Calculated properties

[LC-ωPBE] BaGa2SiSe6 in P1, neutral Ga vacancy defect (site 2 of 2), 30-atom supercell: calculated highest occupied to lowest unoccupied eigenvalue gap = 6.039 eV, total spin moment ms of the cell = 1 μB, largest local spin magnetic moment μ_spin = 0.464 μB
[GGA-PBEsol] Ga8N5P3 in P3m1, As-for-N substitution (site 1 of 5), 1/15 substitution: calculated highest occupied to lowest unoccupied eigenvalue gap = 0.000 eV
[rev-vdW-DF2] CdZn3S3Te in P3m1, In-for-Cd substitution (next to 1 S and 3 Te), 1/6 substitution: calculated highest occupied to lowest unoccupied eigenvalue gap = 0.000 eV
[HSE06] Hg10SSeTe8 in P1, Sb-for-Te substitution (site 7 of 8), 1/16 substitution: calculated highest occupied to lowest unoccupied eigenvalue gap = 0.000 eV